Calculated properties

crystal	space group	system	method	remark	initial-state Hf 4f BE shift vs. pristine bulk (one atom, 2.8 Å from defect center) [eV]	initial-state Hf 4f BE shift vs. pristine bulk (one atom, 3.1 Å from defect center) [eV]	initial-state Hf 4f core-level binding-energy shift relative to the perfect crystal, averaged over 2 atoms 3.4 Å from the defect center [eV]
monoclinic HfO2	P21/c	F on O's site next to Sn on Hf's site, charge -1, on the O site with 3 Hf at 2.04 to 2.14 Å	DFT (r2SCAN)	such values missed their lab check, which had only other elements; the frozen core may make Hf's shifts 10 to 20% too large	-0.03	0.03	-0.33